Simulation summary

## amorphous Ga-Zn oxide (Ga:Zn = 1:5), O atom (bonded to 4 Zn; 2.93 Å from the defect) at an O vacancy holding one H (charge +1; as H on metal; the missing O was bonded to 4 Zn; nearest metals Zn at 1.6 Å, Zn at 2.0 Å, Zn at 2.1 Å, Zn at 2.9 Å and Zn at 3.5 Å)
HSE06 on r2SCAN geometries results
remark: such values missed their lab check; a learned potential made the glass
quadrupole coupling C_Q of ¹⁷O: 1.57 MHz

## non-crystalline In–Ga–Zn oxide with [In]:[Ga]:[Zn] = 1:4:1, O atom (bonded to 2 Ga and 1 Zn; 2.92 Å from the defect) at an O vacancy (charge +2; the missing O was bonded to 3 Ga; nearest metals Ga at 2.4 Å, Ga at 2.8 Å, Ga at 2.9 Å, Ga at 3.2 Å and Ga at 3.3 Å)
HSE06 on r2SCAN geometries results
remark: such values missed their lab check; a learned potential made the glass; includes a lasting rearrangement of the glass
quadrupole coupling C_Q of ¹⁷O: 3.73 MHz

## non-crystalline In–Ga–Zn oxide with [In]:[Ga]:[Zn] = 1:2:1, O atom (bonded to 1 In, 1 Ga and 1 Zn; 3.30 Å from the defect) at an O vacancy holding one H (charge +1; as H on metal; the missing O was bonded to 1 In and 2 Ga; nearest metals Ga at 1.8 Å, Ga at 2.2 Å, In at 3.3 Å, In at 3.4 Å and Ga at 3.5 Å)
LAK on r2SCAN geometries results
remark: such values missed their lab check; a learned potential made the glass
quadrupole coupling C_Q of ¹⁷O: 3.52 MHz

## non-crystalline In–Ga–Zn oxide with [In]:[Ga]:[Zn] = 1:3:6, O atom (bonded to 2 In and 2 Zn; 2.76 Å from the defect) at interstitial H (charge +1; as a hydroxyl; nearest metals Zn at 2.3 Å, Ga at 2.5 Å, Ga at 2.6 Å, Zn at 2.7 Å and Ga at 3.1 Å)
LAK on r2SCAN geometries results
remark: such values missed their lab check; a learned potential made the glass
quadrupole coupling C_Q of ¹⁷O: -2.54 MHz